Simulation summary

We ran r2SCAN+rVV10 on alpha-tetraphosphorus tetrasulfide and found that its density-of-states mass of conduction electrons is 4.0 m0, its effective density of states at the conduction band edge at room temperature is 2e+20 cm^-3, its energy separation to the next conduction band is 0.00 eV, its hole effective mass mh* is 1.3 m0, its density of states effective mass of holes is 1.6 m0 and its effective density of states for holes at room temperature is 5.1e+19 cm^-3.
We ran r2SCAN with spin–orbit coupling on (H3O)Br·2H2O (P1) and found that its hole-band spin splitting is 6 meV and its spin-orbit-induced spin splitting in the conduction band is 0.00 meV.